Tm₂O₂S(0001)/AlF₃(0001); r2SCAN+rVV10; work of separation: 0.790 J/m²; shortest distance across: 1.78 Å; interface dipole: -1.25 eV
CaAgP(10-10)/InP(111)A, coincidence cell 2; r2SCAN+rVV10; work of separation: 1.42 J/m²; shortest distance across: 2.49 Å; interface dipole: -0.0819 eV